First-principles data

[r²SCAN on HSE06 geometries] GaN (gallium mononitride), V_{N}–In_{Ga} complex, charge 0, spin 1/2, about Cs symmetry, nucleus: Ga with 3 N at 1.93 to 1.97 Å, 3.32 Å from the atom with the most spin, mean of 2 alike: ⁶⁹Ga quadrupolar coupling constant C_Q = 33.4 MHz, ∫(ρ↑ − ρ↓) dV over the atom's Voronoi cell = 0.124 electrons
[PBE0-D3(BJ) on r²SCAN+rVV10 geometries] HfSiO4 in the amorphous state, reaction Si-O + CH3OH → Si-OCH3 + H-O of one molecule with one Si-O bond, at a 1.66 Å scissile bond chosen as representative, where the attacked silicon has 4 O ligands and the leaving oxygen binds 1 Si and 2 Hf at 100° and 101° to the bond (remark: a learned potential made the glass; the highest of 2 saddles; a higher saddle may lie on the way): calculated HOMO–LUMO gap of the transition-state cell at Γ = 6.50 eV
[G0W0@ωB97X-D3(BJ)//ωB97X-D3(BJ)] gaseous Sn(Me-amd)2, name: bis(N,N'-dimethylacetamidinato)tin (remark: not checked against measurements): ionization energy of occupied level 14, counted from the highest, degenerate levels grouped = 16.1 eV, ionization energy of occupied level 15, counted from the highest, degenerate levels grouped = 16.2 eV, ionization energy of occupied level 16, counted from the highest, degenerate levels grouped = 16.9 eV, ionization energy of occupied level 17, counted from the highest, degenerate levels grouped = 17.3 eV, ionization energy of occupied level 18, counted from the highest, degenerate levels grouped = 20.9 eV, ionization energy of occupied level 19, counted from the highest, degenerate levels grouped = 22.7 eV
[r²SCAN+rVV10//rev-vdW-DF2] surface reaction CH2NH2_ads → CH2NH_ads + H_ads on Ti5Si3(0001), Si/Ti termination (remark: not checked against measurements; run without spin, with rev-vdW-DF2's change with spin added; the program warned about an electronic state): reaction energy at infinite separation of the adsorbed species = -0.95 eV
[transition-state theory on r²SCAN+rVV10] single W adatom at a close-packed step of Ir(100) (remark: this method missed its lab check on barriers; the adatom is metastable, as it's lower once it enters or rearranges the surface; the prefactor is assumed, and may be tenfold off): exchange rate per path for step descent at 25 °C = 3.7e-07 s⁻¹, exchange rate per path for step descent at 100 °C = 0.0022 s⁻¹, exchange rate per path for step descent at 250 °C = 45 s⁻¹, exchange rate per path for step descent at 400 °C = 11000 s⁻¹
[HSE06 hybrid DFT] monoclinic zirconium(IV) oxide, Cl_{O}–Al_{Zr} complex, energetically preferred configuration in each charge state (remark: not checked against measurements): trace of the relaxation volume tensor for q = -1, E_F at the VBM = 6.2 Å^3, ΔV_rel (q = -1, E_F = E_C) = 6.8 Å^3
[harmonic transition-state theory on r²SCAN+rVV10//rev-vdW-DF2] reaction MoCp(CO)2(NO)* → Mo(cyclo[CCHCHCHCH])(CO)2(NO)* + H* on Mo(110) precovered with 11.4 O per nm², lateral cell area: 1.75 nm² (remark: the same calculation in rev-vdW-DF2 missed its lab check on clean surfaces' barriers; the layer rearranges into a higher form than its reference, and a lower one may exist; the layer has a lower arrangement that the search missed; may be too fast, as any rise to the separated fragments isn't counted): log10 of the forward rate coefficient in s⁻¹ at 200 °C = -1.1, log10 of the forward rate coefficient in s⁻¹ at 300 °C = 1.4, log10 of the forward rate coefficient in s⁻¹ at 400 °C = 3.2
[r2SCAN meta-GGA] InGaZnO4 (R3m) with W on 6.25% of the Zn sites (7.7×10²⁰ cm⁻³), crystal with Ga and Zn in separate layers, periodic array of neutral dopants, at the undoped r2SCAN lattice, site symmetry 3m, no spin-orbit coupling (remark: not checked against measurements): rigid-band Fermi level above the CBM of the pristine host at the same electron density = 1.415 eV, N(E_F) of the undoped host with rigid bands filled to the same electron concentration = 2.2e+21 per eV per cm³
[CCSD(T)//ωB97X-D3(BJ)] gas-phase ion-pair formation e⁻ + CoCp(N2) → Co(N2)⁺ + Cp⁻ + e⁻ (remark: not checked against measurements; some of this molecule's thresholds have a large triples correction): minimum energy thermochemically required for the reaction at 0 K = 9.00 eV
[transition-state theory on PBEsol with r²SCAN+rVV10's prefactor] a single Zn adatom at a B step (with a triangular microfacet) of Zn(0001) (remark: the same calculation in r2SCAN+rVV10 missed its lab check on barriers; only a scale, as the barrier is under 3 kT): Γ_hop per path on the terrace at 25 °C = 2.4e+11 s⁻¹, Γ_hop per path on the terrace at 100 °C = 3e+11 s⁻¹, Γ_hop per path on the terrace at 250 °C = 3.8e+11 s⁻¹, Γ_hop per path on the terrace at 400 °C = 4.4e+11 s⁻¹
[ωB97M-V/SMD//B3LYP-D4] the first intermediate in the aqueous cleavage of the Si-Ge bond of Si(GeH3)(OH)2-GeH3 (a cluster model of SiGe) by water, 3 further explicit waters, in pure water, associative path; at this point: adduct: Wiberg bond order (WBO) of the silicon–germanium bond to the leaving group = 0.88, q_IAO(leaving Ge) = 0.14 e
[r²SCAN+rVV10] Ge-substituted wurtzite Zn0.67Mg0.33O (cation-site fraction 4.17%) with compensating cation vacancies (cation-site fraction 4.17%), fully relaxed, single Zn28Mg16Ge2O48 SQS: average volume per cation = 23.38 Å^3, c/a axial ratio = 1.578, ū (cell-averaged internal parameter) = 0.3909